BaAu2AsSe4 (space group I222) was studied in r2SCAN+rVV10, where its luminous transmittance of a 10 nm thick film equals 47 %, its spectral width of the indefinite-permittivity range equals 0.01 eV and its mean ε2 over 800–2500 nm (interband only, no Drude term) equals 2.8.

InPdZr₂ (space group P4/mmm) was studied in DFT-r2SCAN, where its imaginary part of the interband dielectric function at 3 eV equals 12 and its imaginary part of the interband dielectric function at 5 eV equals 12.

Within DFT-r2SCAN, Al₄Ag (space group Immm) is found to have a calculated band gap of 0.00 eV.

Within r2SCAN+rVV10, NpSrNa₂Br₈ (space group P2/m) is found to have a neptunium site moment of 2.96 μB.

TiRhPtSn (space group I-4m2) was studied in DFT-r2SCAN, where its lightness (L*) equals 78, its a* coordinate in CIELAB color space equals -3, its b* (CIELAB color) equals 2 and its chroma (C*ab) equals 3.

C₅H₅AuClOP (space group Fdd2) was studied in r2SCAN+rVV10, where its zz component of the Cl electric-field-gradient tensor in its principal axis system equals 14.3 ×10²¹ V/m², its ηQ(Cl) equals 0.25, its unsigned quadrupole coupling constant (QCC) of Cl equals 28.3 MHz and its highest Cl NQR frequency equals 14.3 MHz.

Within DFT-r2SCAN, PdRhZrSc (space group F4̄3m) is found to have a Sc 3d PDOS at EF (states/eV/Sc atom) of 0.57, a Zr 4d PDOS at EF (states/eV/Zr atom) of 1.09, a Rh 4d PDOS at EF (states/eV/Rh atom) of 0.56 and a Pd 4d PDOS at EF (states/eV/Pd atom) of 0.30.

Al₄Au₂Zr₃ (space group C2/m) was studied in DFT-r2SCAN, where its bulk elastic modulus equals 129 GPa.

BiAgCs₂ (space group Cmcm) was studied in DFT-HSE06, where its calculated band gap equals 1.46 eV.

Within DFT-r2SCAN, Ni₂Mn₃ (space group P4/mmm) is found to have a bulk elastic modulus of 127 GPa.

V₄CrFe₃O₁₆ (space group C2) was studied in DFT-HSE06, where its calculated direct band gap equals 3.23 eV.

AgPtRh₂Ba₆ (space group R3) was studied in DFT-r2SCAN, where its V/N equals 39.2 Å³ per atom.